Simulation summary

Task: estimate the GGA-PBEsol result for Cr substituting for W in WP2 [Cmc21] (1 in 12).
Answer: density of states within about 0.4 eV of the Fermi level 0.199 states/eV per atom

Q: What does GGA-PBEsol give for a CuIn₄Ni(101) slab [P4/mmm] (film 7.1 angstroms in thickness)?
A: The density of states within about 0.2 eV of the Fermi level is 0.507 states/eV per atom.

Q: What does PET-OMat-S (machine-learned potential) give for Cu substituting for Zn (next to 4 Al and 8 Zn) in Zn3Al [P4/mmm] (1 in 24)?
A: The substitution energy is -0.1 eV.

Task: estimate the optPBE-vdW result for BaHf4S8 [R-3m].
Answer: density of states within about 0.4 eV of the Fermi level 0.349 states/eV per atom

Task: estimate the HSE06 hybrid DFT result for substitutional tungsten on the scandium site in InNSc₂Y [P2/m] (1/12 substitution) (remark: doubtful: it includes the strain energy of another functional's geometry).
Answer: substitution energy 3.0 eV

Q: What does r2SCAN+SOC give for an Ir₃MgZr₂(110) slab [P4/mmm] (film 9.3 angstroms in thickness)?
A: The work function is 4.4 eV.

Q: What does PET-OMAD-S (machine-learned potential) give for CdZn4Se2Te3 [Cm]?
A: The formation energy is -0.5 eV per atom.

Task: estimate the r2SCAN meta-GGA result for a GaTiZnZr(100) slab [I-4m2] (film 8.3 angstroms in thickness).
Answer: work function 4.0 eV

Q: What does r2SCAN meta-GGA give for substitutional oxygen on the nitrogen site (site 3 of 3) in Al₂CN₅Ti₈ [P-3m1] (with 20% oxygen)?
A: The density of states within about 0.4 eV of the Fermi level is 0.370 states/eV per atom.

Q: What does r2SCAN meta-GGA give for Al substituting for Ge (5-fold site) in Y2CoNi4Ge3 [P-4m2] (1 in 9)?
A: The density of states within about 0.4 eV of the Fermi level is 0.607 states/eV per atom, the spin polarisation near the Fermi level is -16.49 %, the net spin moment of the cell is 8.879 μB and the largest spin moment on one atom is 1.979 μB.

Task: estimate the r2SCAN meta-GGA result for Ge₄S₃SnTe₂ [R3m].
Answer: calculated band gap 0.3 eV

Q: What does SG4 give for substitutional bismuth on the tellurium site in hexagonal palladium monotelluride (1/16 substitution)?
A: The density of states within about 0.4 eV of the Fermi level is 0.476 states/eV per atom.